RPBE predicts that diffusion of the pair of substitutional S and a vacancy on Ni sites along the Σ5 (310)[001] symmetric tilt grain boundary in fluorite NiSi2 (remark: not checked against measurements; the defect's lowest form includes an antisite, and might come apart) has a point-defect segregation energy from bulk NiSi₂ (negative if exothermic) of -2.44 eV.